PET-OMat-S (machine-learned potential) run on orthorhombic Al₂Ni₂CoTi [Cmmm] finished: wavenumber of the lowest-lying optical phonon at the Brillouin zone centre (negative if imaginary) = 103.8 1/cm
PBEsol run on tetragonal AuPd₂Fe [P4/mmm] finished: wavenumber of the lowest-lying optical phonon at the Brillouin zone centre (negative if imaginary) = 84.95 1/cm
PET-OMAD-S (machine-learned potential) run on hexagonal ZnAuHf₄C₂ [P-6m2] finished: wavenumber of the lowest-lying optical phonon at the Brillouin zone centre (negative if imaginary) = 36.37 1/cm
PBEsol run on orthorhombic Rh₆MnCr₅ [Cmmm] (remark: not the ground state; doubtful) finished: wavenumber of the lowest-lying optical phonon at the Brillouin zone centre (negative if imaginary) = 96.00 1/cm
PBEsol run on trigonal InTiHfN [P-3m1] finished: wavenumber of the lowest-lying optical phonon at the Brillouin zone centre (negative if imaginary) = 62.61 1/cm
PET-OMat-S+D3(BJ) (machine-learned potential) run on monoclinic PtZrSSe₃ [Cm] finished: wavenumber of the lowest-lying optical phonon at the Brillouin zone centre (negative if imaginary) = 72.04 1/cm
PBEsol run on hexagonal Sc₂GeN [P6₃/mmc] finished: wavenumber of the lowest-lying optical phonon at the Brillouin zone centre (negative if imaginary) = 90.21 1/cm
PBEsol run on ScPt2Si2 [P4/nmm] finished: wavenumber of the lowest-lying optical phonon at the Brillouin zone centre (negative if imaginary) = 60.20 1/cm
SevenNet-0 (machine-learned potential) run on tetragonal LiNaSeO₄ [I-4] finished: wavenumber of the lowest-lying optical phonon at the Brillouin zone centre (negative if imaginary) = 117.1 1/cm
PBEsol run on VHfTaC3 [I4mm] finished: wavenumber of the lowest-lying optical phonon at the Brillouin zone centre (negative if imaginary) = 141.1 1/cm
PBEsol run on monoclinic Zn₅SSe₂Te₂ [Cm] finished: wavenumber of the lowest-lying optical phonon at the Brillouin zone centre (negative if imaginary) = 48.44 1/cm
PET-OMat-S (machine-learned potential) run on hexagonal SnZr₂ [P6₃/mmc] finished: wavenumber of the lowest-lying optical phonon at the Brillouin zone centre (negative if imaginary) = 37.26 1/cm